First-principles data

SnPbGe10 [Cm] by MACE-MPA-0 (machine-learned potential) → formation energy 0.08 eV/atom